DFT results

Crystal & Space group & Method & Electron MFP at 300 K [nm] \\
\hline
LaPt & Cmcm, #63 & phonons alone in PBEsol, at 300 K & 7.5 \\
Hf2ReRh & Fm-3m, #225 & phonons alone in PBEsol, at 300 K & 36.2 \\
BaZnSn & P63/mmc, #194 & phonons alone in PBEsol, at 300 K & 11.1 \\
KRh2P2 & I4/mmm, #139 & phonons alone in PBEsol, at 300 K & 12.6 \\
AgGaAl6 & P-6m2 & phonons alone in PBEsol, at 300 K & 12.4 \\